DFT results

Compound; Space group; Functional; Result
Ti4V2Mo; R-3m; DFT-r2SCAN; bulk elastic modulus 130 GPa
Ca5N2S2; C2/m; r²SCAN shifted to the HSE06 gap; "calculated optical absorption onset relative to Eg 0.28 eV; direct absorption edge (α = 10 μm⁻¹) 3.26 eV; α at 589 nm (direct transitions only) 0.00 per μm; limiting efficiency of a 0.5-micrometre-thick solar cell based on the direct absorption spectrum 10.1 %"
silicon monophosphide; P3̄m1; r²SCAN+rVV10; CBM effective mass 0.39 m_0
BrF₆K₂P; C2/m; DFT-r2SCAN; "electron effective mass me* along the b direction 0.48 m_0; electron effective mass in a direction tilted 2 degrees from the a axis 0.50 m_0; electron effective mass at 2° from the normal to the ab plane 0.65 m_0"